* TaBF$_8$ (No. 19): r²SCAN density 4.14 g/cc, energy above the convex hull of competing phases -1 meV per atom, cohesive energy per atom 5.40 eV/atom